An In atom (neighbours O at 2.10, 2.12, 2.14, 2.20 and 2.23 Å; nearest metal Zn at 3.01 Å; 3.61 Å from the defect) at an O vacancy holding one H (charge 0; as H on metal; the missing O was bonded to 1 In, 1 Ga and 1 Zn; nearest metals Ga at 1.7 Å, Zn at 1.9 Å, Zn at 2.9 Å, In at 3.1 Å and In at 3.6 Å) in low-density amorphous structure of InGaZnO4 at 5.24 grams per cubic centimetre was studied in HSE06 on r2SCAN geometries (remark: not checked against measurements; a learned potential made the glass; it may ionize in a larger cell; this method's Ga and In couplings were 30 to 70% too small in two measured radicals; the isotropic part lacks core polarization), where its Fermi contact term for ¹¹⁵In equals 202 MHz, its principal ¹¹⁵In hyperfine coupling constant of least magnitude equals 201 MHz, its intermediate-magnitude principal value of the ¹¹⁵In hyperfine tensor equals 201 MHz and its ¹¹⁵In HFCC (largest-magnitude principal component) equals 205 MHz.
An In atom (neighbours O at 2.06, 2.08, 2.16, 2.18 and 2.25 Å; nearest metal In at 3.09 Å; 2.36 Å from the defect) at an O vacancy (charge +1; the missing O was bonded to 2 In, 1 Ga and 1 Zn; nearest metals Ga at 1.9 Å, In at 2.4 Å, In at 2.5 Å, Zn at 2.5 Å and In at 3.6 Å) in a-InGaZnO (In:Ga:Zn = 3:1:1) was studied in HSE06 on r2SCAN geometries (remark: not checked against measurements; a learned potential made the glass; it may ionize in a larger cell; this method's Ga and In couplings were 30 to 70% too small in two measured radicals; the isotropic part lacks core polarization; this form is never the stable one in HSE06), where its Fermi contact term for ¹¹⁵In equals 328 MHz, its principal ¹¹⁵In hyperfine coupling constant of least magnitude equals 317 MHz, its intermediate-magnitude principal value of the ¹¹⁵In hyperfine tensor equals 317 MHz and its ¹¹⁵In HFCC (largest-magnitude principal component) equals 349 MHz.
An In atom (neighbours O at 2.08, 2.10, 2.14, 2.20 and 2.25 Å; nearest metal Zn at 3.11 Å; 5.16 Å from the defect) at an O vacancy (charge +1; the missing O was bonded to 2 In and 2 Zn; nearest metals In at 1.7 Å, Zn at 2.2 Å, Zn at 2.5 Å, In at 2.6 Å and Zn at 2.9 Å) in amorphous In-Zn-O with In:Zn = 1:2 was studied in r2SCAN meta-GGA (remark: not checked against measurements; a learned potential made the glass; it may ionize in a larger cell; this method's Ga and In couplings were 30 to 70% too small in two measured radicals; the isotropic part lacks core polarization; this form is never the stable one in HSE06), where its Fermi contact term for ¹¹⁵In equals 30.2 MHz, its principal ¹¹⁵In hyperfine coupling constant of least magnitude equals 29.8 MHz, its intermediate-magnitude principal value of the ¹¹⁵In hyperfine tensor equals 30.0 MHz and its ¹¹⁵In HFCC (largest-magnitude principal component) equals 31.0 MHz.
An In atom (neighbours O at 2.09, 2.11 and 2.27 Å; nearest metal In at 3.20 Å; 2.19 Å from the defect) with the most spin in its sphere at an O vacancy (charge +1; the missing O was bonded to 3 In and 1 Zn; nearest metals In at 2.2 Å, In at 2.2 Å, Zn at 2.7 Å, In at 2.8 Å and Zn at 3.7 Å) in a-InGaZnO (In:Ga:Zn = 10:1:1) was studied in HSE06 on r2SCAN geometries (remark: not checked against measurements; a learned potential made the glass; this method's Ga and In couplings were 30 to 70% too small in two measured radicals; the isotropic part lacks core polarization; this form is never the stable one in HSE06), where its Fermi contact term for ¹¹⁵In equals 4819 MHz, its principal ¹¹⁵In hyperfine coupling constant of least magnitude equals 4726 MHz, its intermediate-magnitude principal value of the ¹¹⁵In hyperfine tensor equals 4730 MHz and its ¹¹⁵In HFCC (largest-magnitude principal component) equals 5002 MHz.